DFT results

[TPSSh] Mg4Zr3TiO12 [P-1] (remark: doubtful: it includes the strain energy of another functional's geometry): excess enthalpy over a mechanical mixture of Pnma MgTiO3 and Pnma MgZrO3 = 9.193 meV per atom
[MACE-MPA-0 (machine-learned potential)] Mg4ZrTi3O12 [P-1] (remark: doubtful: the cell and its end members may not have kept one structure): excess enthalpy over a mechanical mixture of Pnma MgTiO3 and Pnma MgZrO3 = 8.491 meV per atom